* a-SiO₂ (4.1 F/nm²), Hf atom (bonded to 11 C and O, and to F of the surface) of intact adsorbed Hf(MeCp)2Me(OMe), at a coverage of 0.69/nm²: r²SCAN+rVV10 (remark: one small patch, and a learned potential made the glass; the surface is metastable, as it has a lower form; partly dissociated, with a bond stretched by over 18%) shortest bond length Hf-C 2.27 Å, longest bond length Hf-C 2.59 Å, bond length Hf-O 2.34 Å, bond length Hf-F (to the surface) 2.20 Å, height above the adsorbate-free surface's top heavy atom 1.9 Å